DFT results

Calculations on TiIrO4(100) surface [I-4m2] (7.7-Å-thick slab) with GGA-PBEsol yield a work function φ of 5.9 eV.
With GGA-PBE, we obtain for Zr2CN [P4/mmm] a mean density of states in a window of roughly ±0.4 eV centred on EF of 0.264 states/eV per atom.
Calculations on Pb3C2Ge(11-20) surface [P3m1] (4.0-Å-thick slab) with r²SCAN (remark: doubtful: it includes the strain energy of another functional's geometry) yield an E_surf of 0.6 J m⁻².
Experiment gives ZrRuSi (P-62m) a = 6.684, c = 3.672 Å (Fe2P type, 298 K). With GGA-PBE, we obtain for ZrRuSi [P-62m] a length of lattice vector a of 6.702 Å, a c-axis lattice parameter of 3.709 Å, a ρ of 7.609 g/cm3, an average distance from each atom to its closest neighbor of 2.587 Å and a Si–neighbour distance averaged over the 9 closest atoms of 2.651 Å.
With GGA-PBE, we obtain for the point defect Hf_Ta in Li2TaNbO6 [R3] (1/4 substitution) (remark: doubtful) a substitution energy of 1.0 eV.
Calculations on ScVC2(11-20) surface [R-3m] (9.2-Å-thick slab) with RPBE yield a mean density of states in a window of roughly ±0.2 eV centred on EF of 0.273 states/eV per atom.
Calculations on the (110) surface of FeCoNi2 [Pmmm] (8.0 Å film) with GGA-PBEsol yield a work function φ of 5.2 eV.
Calculations on the point defect In_Cd (site 1 of 3) in ordered Cd0.5Zn0.5Te [P3m1] (1/9 substitution) with SevenNet-l3i5 (machine-learned potential) yield a substitution energy of 0.2 eV.
Calculations on LuSc2N3(010) surface [Immm] (9.2-Å-thick slab) with MACE-MPA-0+D3(BJ) (machine-learned potential) yield an E_surf of 1.8 J m⁻².
Calculations on GeC3 [P-4m2] with PET-OMat-S (machine-learned potential) yield a GH of 207.8 GPa, a VRH Young's modulus of 487.1 GPa, an elastic tensor component C11 of 534.6 GPa, an elastic tensor component C12 of 38.41 GPa, an elastic tensor component C13 of 123.3 GPa and an elastic tensor component C33 of 609.2 GPa.
Calculations on Mo3CrN4 [P-6m2] with GGA-PBE (remark: doubtful; without LO-TO splitting) yield a highest optical phonon frequency at Γ of 604 1/cm.
Calculations on TiMoCS [P-6m2] with GGA-PBE yield a length of lattice vector a of 3.213 Å, a c-axis lattice parameter of 11.36 Å, a ρ of 6.144 g/cm3, an average distance from each atom to its closest neighbor of 2.246 Å and a minimum interatomic distance of 2.136 Å.